formula	space group	system	experiment	method	remark	result
In₄N₂PSb	P3m1	-	-	DFT (LDA)	-	calculated E_gap 0.00 eV
Ir₂Cu₂Pt	C2/m	-	-	r2SCAN+rVV10	-	atomic volume 13.4 Å3/atom
Ir₅Rh	P4/mmm	-	-	DFT-PBEsol	-	electrical resistivity at 300 K 5.1 uOhm cm
Sr₂AuBiO₆	C2/m	under biaxial strain of +0.8% in the (010) plane	-	TASK	-	calculated direct band gap 2.025 eV
Cd₃ZnTe₃S	Pmm2	-	-	TASK	-	orientationally averaged effective hole mass (harmonic average) 0.502 m_0
Be2Zn3Se4Te	R3m	-	-	SevenNet-0 (machine-learned potential)	-	lowest zone-centre optic mode frequency (negative when imaginary) 37.63 cm⁻¹
PbCd₂SSe₂	P3̄m1	-	-	LAK	doubtful: it includes the strain energy of another functional's geometry	formation energy per atom -0.68 eV/atom
D019 MoRh₃	P6₃/mmc	-	-	OFR2	-	DOS near EF (about ±0.2 eV) 0.815 states/eV per atom
Ba₂AgAu	P3m1	-	-	DFT (r2SCAN)	-	formation energy per atom -0.34 eV/atom
ZnGaAlSeTe₃	P1	in the unit cell of ZnInAlSeTe₃	-	SevenNet-l3i5 (machine-learned potential)	-	lowest zone-centre optic mode frequency (negative when imaginary) 62.81 cm⁻¹
HfZn₃	Pm3̄m	-	-	DFT (r2SCAN)	-	D_calc 9.732 g/cm^3; mean nearest-neighbour distance 2.827 Å; cell length a 3.998 Å; mean Zn-site bond distance (CN = 12) 2.827 Å
C	R3̄m	-	C (diamond, Fd-3m): highest zone-centre phonon 1332 cm⁻¹ (single crystal, T2g, Raman)	r2SCAN+rVV10	doubtful: the k-mesh, or the interpolation on it, may be too coarse; without LO-TO splitting	top zone-centre optical mode 1613 cm⁻¹